Simulation summary

Calculations on Fe8B3C (space group P422) with PBEsol+SOC yield a DOS within ~0.4 eV of EF of 0.882 states/eV per atom, a maximum atom-resolved spin moment of 1.706 μB and a largest magnitude of the atomic orbital moment μL of 0.033 μB.
Calculations on GaAg2Pd (space group Fmmm) with GGA-PBEsol yield a DOS within ~0.4 eV of EF of 0.316 states/eV per atom, a Hill-averaged shear modulus GH of 29.13 GPa, a Young's modulus (Voigt–Reuss–Hill average) of 81.18 GPa, a maximum zone-centre vibrational frequency of the computational cell of 217.6 cm^-1, a Voigt-Reuss-Hill Poisson ratio ν_VRH of 0.393 and an aggregate compressional wave velocity VP of 4.000 km/s.
Calculations on TiAg2Au (space group Fmmm) with WC yield a DOS within ~0.4 eV of EF of 1.067 states/eV per atom, a spin polarization ratio near the Fermi energy of 29.38 % and a maximum atom-resolved spin moment of 0.615 μB.
Calculations on Zn3AuCu2Pd6 (space group Cmmm) with r²SCAN yield a DOS within ~0.4 eV of EF of 0.242 states/eV per atom and a maximum zone-centre vibrational frequency of the computational cell of 227.9 cm^-1.
With HSEsol, we obtain for GaCo3 (space group I4/mmm) (remark: doubtful: the cell isn't fully relaxed) a DOS within ~0.4 eV of EF of 0.394 states/eV per atom, a spin polarization ratio near the Fermi energy of -40.90 % and a maximum atom-resolved spin moment of 2.274 μB.
Calculations on Sn2Ru (space group I4/mcm) with GGA-PBEsol yield a DOS within ~0.4 eV of EF of 0.681 states/eV per atom.
Calculations on Ti2AlN (space group R3m) with BLYP yield a DOS within ~0.4 eV of EF of 0.467 states/eV per atom.
Calculations on CoFe2Si (space group I-4m2) with r²SCAN yield a DOS within ~0.4 eV of EF of 0.523 states/eV per atom, a spin polarization ratio near the Fermi energy of -5.15 % and a maximum atom-resolved spin moment of 2.826 μB.
With LDA, we obtain for Al3Co6Cr2V (space group Immm) a DOS within ~0.4 eV of EF of 0.940 states/eV per atom, a spin polarization ratio near the Fermi energy of 60.82 % and a maximum atom-resolved spin moment of 1.724 μB.
With GGA-PBEsol, we obtain for GaZnZr2Sc4C2 (space group I4/mmm) a DOS within ~0.4 eV of EF of 0.439 states/eV per atom, a Hill-averaged shear modulus GH of 93.14 GPa, a Young's modulus (Voigt–Reuss–Hill average) of 221.4 GPa, a maximum zone-centre vibrational frequency of the computational cell of 572.1 cm^-1, a Voigt-Reuss-Hill Poisson ratio ν_VRH of 0.189 and an aggregate compressional wave velocity VP of 7.004 km/s.
With HSE, we obtain for WC-type ZrS (space group P-6m2) a DOS within ~0.4 eV of EF of 0.079 states/eV per atom.
Calculations on Au2ScAgSi2 (space group Amm2) with HSE yield a DOS within ~0.4 eV of EF of 0.201 states/eV per atom.